{"formula": "In3Al2N5", "sg": "R-3m", "case": "neutral N vacancy (site 3 of 3), 40-atom cell, from the pure elements", "xc": "TM", "remark": "doubtful: it includes the strain energy of another functional's geometry", "E_form [eV]": 2.8}
{"formula": "Fe2PtNi5", "sg": "Pbam", "xc": "DFT (r2SCAN)", "magnetic moment [μB/atom]": 1.3}